1. Ca2Ag3Al5 (P-4m2): DFT-r2SCAN density of states at the Fermi energy 0.42 per eV per atom
2. Sc₂RhPt (P4/mmm): DFT-r2SCAN density of states at the Fermi energy 0.48 per eV per atom
3. Mg3ZrCo8 (P3m1): DFT-r2SCAN density of states at the Fermi energy 0.78 per eV per atom
4. FeRh₃Sb₈ (P2/m): DFT-r2SCAN density of states at the Fermi energy 0.23 per eV per atom
5. YZnGa₂ (Cmcm): DFT-r2SCAN density of states at the Fermi energy 0.35 per eV per atom
6. Mg₃Mn₂Ga (Fd-3m): DFT-r2SCAN density of states at the Fermi energy 0.38 per eV per atom
7. Fe₂Rh (I4/mmm): DFT-r2SCAN density of states at the Fermi energy 0.50 per eV per atom
8. La6Pt2In (C2/m): DFT-r2SCAN density of states at the Fermi energy 0.84 per eV per atom